Calculated properties

formula & space group & system & functional & result \\
\hline
Ag3 N1 O3 Se1 & R3c, no. 161 & - & DFT (r2SCAN) & electronic permittivity by r2SCAN 5.13 \\
InAsS3 & Cmc21 & interstitial F & the study of a defect (r²SCAN+rVV10, against HSE06's band edges) & defect's formation energy in mid-gap, under the growth that favours it 1.14 eV; interstitial's formation energy in mid-gap, from its element -2.02 eV \\
Cd1 P4 Si2 Zn1 & I-4, no. 82 & - & r²SCANh & theoretical least direct gap 2.18 eV; density 3.71 g/cm³; energy above competing phases 13 meV/atom \\
Ga7 Te10 & R32, no. 155 & point defect Co_{Ga} & r²SCAN+rVV10, against HSE06's band edges & defect's acceptor level, above the valence-band top 0.51 eV; defect's deepest level, from the nearer band edge 0.51 eV; peak of the defect's emission 0.53 eV; defect's classical barrier to capture 0.13 eV \\